DFT results

B1 BiY by DFT (PBEsol) → volumetric mass density 8.15 g/cm³, formation energy ΔE$_{cp}$ relative to the most competing phases -181 meV/atom, density of states at the Fermi level 0.15 per eV per atom
Mg3ZnSe4 (space group P-43m) by the study of doping limits (r²SCAN, against HSE06's band edges) → E$_{CBM}$ − E$_{pin}$ for n-type doping -0.19 eV
SnGa$_4$O$_8$ (space group C2/m, no. 12) by hybrid DFT (HSE06) → computed direct band gap 4.10 eV, computed energy gap including spin-orbit interaction 4.06 eV, volumetric mass density 5.81 g/cm³, formation energy ΔE$_{cp}$ relative to the most competing phases 2 meV/atom
Pr$_5$Si$_4$ (space group P4$_1$2$_1$2, no. 92), (112) slab by DFT (r2SCAN) → surface energy per unit area 1.1 J/m²